First-principles data

1. titanium iron nitride (Ti12Fe12N5) (space group F-43m, #216): DFT-r2SCAN density 6.22 g/cm³, energy above competing phases 66 meV/atom, cohesive energy 5.47 eV/atom, states at Fermi level 0.64 per eV per atom
2. strontium aluminum selenide (Sr2Al2Se5) (space group Pbca, #61): DFT-r2SCAN density 4.29 g/cm³, cohesive energy 4.26 eV/atom
3. cobalt indium aluminum oxide (CoIn2AlO6) (space group Amm2, #38): DFT-r2SCAN density 6.12 g/cm³, energy above competing phases 74 meV/atom, cohesive energy 5.03 eV/atom
4. silver fluoride (AgF) (space group P63/mmc, #194): DFT-r2SCAN density 7.43 g/cm³, cohesive energy 3.03 eV/atom [experiment: AgF (Fm-3m): density 7.076 g/cm³ (293 K), cohesive energy 571 kJ/mol (heats of formation)]
5. cobalt gallium fluoride (Co2GaF7) (space group P21212, #18): r2SCAN+U density 4.68 g/cm³, energy above competing phases 16 meV/atom
6. SiAs2S5 (space group P-1): r2SCAN+rVV10 density 2.94 g/cm³, energy above competing phases 9 meV/atom, cohesive energy 3.67 eV/atom
7. PdGa2O3 (space group P3): DFT-r2SCAN density 7.57 g/cm³, energy above competing phases 82 meV/atom, cohesive energy 4.71 eV/atom, states at Fermi level 0.27 per eV per atom
8. ZnAl2SiN4 (space group Pmn21, #31): DFT-r2SCAN density 4.08 g/cm³, energy above competing phases -6 meV/atom, cohesive energy 5.36 eV/atom
9. SrCu2Sn2Bi4 intermetallic (space group P3m1, #156): DFT-r2SCAN density 7.33 g/cm³, energy above competing phases 211 meV/atom, cohesive energy 2.83 eV/atom, states at Fermi level 0.39 per eV per atom
10. tungsten sulfide (W2S5) (space group C2/c, #15): r2SCAN+rVV10 density 6.63 g/cm³, energy above competing phases 358 meV/atom, cohesive energy 5.02 eV/atom, states at Fermi level 0.37 per eV per atom
11. barium molybdenum nitride (Ba2MoN2) (space group P63/m, #176): DFT-r2SCAN density 5.71 g/cm³, energy above competing phases 131 meV/atom, cohesive energy 4.59 eV/atom, states at Fermi level 0.39 per eV per atom
12. beryllium boride (BeB2) (space group F-43m, #216): DFT-r2SCAN density 2.55 g/cm³, energy above competing phases 97 meV/atom, cohesive energy 5.40 eV/atom [experiment: BeB2 (phase not stated): density 2.42 g/cm³ (pycnometry)]
13. bismuth cobalt gallium oxide (BiCo2GaO5) (space group Cmcm, #63): r2SCAN+U+rVV10 density 7.99 g/cm³, energy above competing phases 76 meV/atom
14. molybdenum manganese germanide (MoMnGe) (space group Pnma, #62): DFT-PBEsol density 9.07 g/cm³, energy above competing phases 76 meV/atom, states at Fermi level 0.70 per eV per atom
15. Zn2OS (space group P3): r2SCAN+rVV10 density 4.84 g/cm³, energy above competing phases 57 meV/atom, cohesive energy 3.59 eV/atom
16. zirconium niobium germanide (Zr3Nb2Ge3) (space group P4bm, #100): DFT-r2SCAN density 7.56 g/cm³, energy above competing phases 75 meV/atom, cohesive energy 5.94 eV/atom, states at Fermi level 0.62 per eV per atom
17. Ge3N4 (space group P-3m1, #164): DFT-r2SCAN density 5.79 g/cm³, cohesive energy 4.48 eV/atom [experiment: Ge3N4 (rhombohedral, R-3): density 5.25 g/cm³ (pycnometry)]
18. WCu3 intermetallic (space group P-1, #2): DFT-r2SCAN density 12.16 g/cm³, energy above competing phases 53 meV/atom, cohesive energy 4.86 eV/atom, states at Fermi level 0.33 per eV per atom
19. Be4SiP4 (space group P-42m, #111): SCAN density 2.37 g/cm³
20. Na2MgIn7 intermetallic (space group P-4m2, #115): DFT-r2SCAN density 5.24 g/cm³, energy above competing phases 23 meV/atom, cohesive energy 2.23 eV/atom, states at Fermi level 0.27 per eV per atom
21. lithium rhenium oxide (LiReO4) (space group C2/m, #12): DFT-r2SCAN density 5.21 g/cm³, cohesive energy 5.40 eV/atom [experiment: LiReO4 (phase not stated): density 4.61 g/cm³]
22. vanadium tungsten oxide (V2WO7) (space group P21, #4): r2SCAN+U+rVV10 density 6.13 g/cm³, energy above competing phases 37 meV/atom [experiment: V2WO7 (monoclinic, C2): density 5.41 g/cm³ (directly measured, not X-ray)]
23. silver iron gallium telluride (Ag2FeGaTe4) (space group P-4m2, #115): r2SCAN+rVV10 density 5.99 g/cm³, energy above competing phases 58 meV/atom, cohesive energy 3.18 eV/atom
24. barium aluminum sulfide (BaAl2S4) (space group I422, #97): DFT-r2SCAN density 2.94 g/cm³, energy above competing phases 12 meV/atom, cohesive energy 4.73 eV/atom